Computed values

## 4H-SiC [P63mc], B on C's site next to Cl on C's site, 4H polytype, charge 0, C1 symmetry, atom: the defect's B, with 4 Si as neighbours
r²SCAN results
on-site force constant along the stiffest axis (all other atoms fixed): 31.7 eV/Å²
intermediate principal value of the onsite force-constant tensor Φ_ii (all other atoms clamped): 27.3 eV/Å²
on-site IFC (softest axis, other atoms fixed): 22.7 eV/Å²

## β-Si3N4, Ti–C defect pair (Ti_{Si}–C_{Si}), charge -2, C1 symmetry, atom: the defect's C, with 3 N and 1 Ti as neighbours
r²SCAN results
remark: the ground state's spin is unsure; the defect has a further local mode, which wasn't calculated; further local modes may be missing
on-site force constant along the stiffest axis (all other atoms fixed): 33.4 eV/Å²
intermediate principal value of the onsite force-constant tensor Φ_ii (all other atoms clamped): 24.4 eV/Å²
on-site IFC (softest axis, other atoms fixed): 19.1 eV/Å²

## α-quartz SiO2 [P3221], P substitutional on Si (P_{Si}), charge +1, C2 symmetry, atom: the defect's P, with 4 O as neighbours
r²SCAN results
on-site force constant along the stiffest axis (all other atoms fixed): 69.3 eV/Å²
intermediate principal value of the onsite force-constant tensor Φ_ii (all other atoms clamped): 65.7 eV/Å²
on-site IFC (softest axis, other atoms fixed): 64.2 eV/Å²

## α-Al2O3 [R-3c], H–C defect pair (H_{i}–C_{O}), charge 0, C1 symmetry, atom: the defect's H, with 1 C and 1 Al as neighbours
r²SCAN results
on-site force constant along the stiffest axis (all other atoms fixed): 34.3 eV/Å²
intermediate principal value of the onsite force-constant tensor Φ_ii (all other atoms clamped): 5.00 eV/Å²
on-site IFC (softest axis, other atoms fixed): 1.02 eV/Å²
ΔZPE (H − D, harmonic approximation): 83 meV

## diamond cubic Si [Fd-3m], H–Te defect pair (H_{i}–Te_{Si}), charge +1, C3v symmetry, atom: the defect's H, with 1 Si as neighbours
r²SCAN results
on-site force constant along the stiffest axis (all other atoms fixed): 13.7 eV/Å²
intermediate principal value of the onsite force-constant tensor Φ_ii (all other atoms clamped): 2.36 eV/Å²
on-site IFC (softest axis, other atoms fixed): 2.30 eV/Å²
ΔZPE (H − D, harmonic approximation): 63 meV

## monoclinic HfO2, Si–Ba defect pair (Si_{Hf}–Ba_{Hf}), charge -2, C1 symmetry, atom: the defect's Si, with 5 O as neighbours
r²SCAN results
on-site force constant along the stiffest axis (all other atoms fixed): 41.0 eV/Å²
intermediate principal value of the onsite force-constant tensor Φ_ii (all other atoms clamped): 31.4 eV/Å²
on-site IFC (softest axis, other atoms fixed): 12.7 eV/Å²

## monoclinic ZrO2 [P21/c], O–Si defect pair (O_{i}–Si_{Zr}), charge 0, at a 3-fold site of O, C1 symmetry, atom: the defect's Si, with 5 O as neighbours
r²SCAN results
remark: the structure may be metastable in r2SCAN
on-site force constant along the stiffest axis (all other atoms fixed): 34.2 eV/Å²
intermediate principal value of the onsite force-constant tensor Φ_ii (all other atoms clamped): 31.1 eV/Å²
on-site IFC (softest axis, other atoms fixed): 22.0 eV/Å²

## cubic Y2O3, H interstitial defect (H_{i}), charge +1, C1 symmetry, atom: the defect's H, with 1 O and 3 Y as neighbours
r²SCAN results
on-site force constant along the stiffest axis (all other atoms fixed): 37.3 eV/Å²
intermediate principal value of the onsite force-constant tensor Φ_ii (all other atoms clamped): 3.68 eV/Å²
on-site IFC (softest axis, other atoms fixed): 2.48 eV/Å²
ΔZPE (H − D, harmonic approximation): 88 meV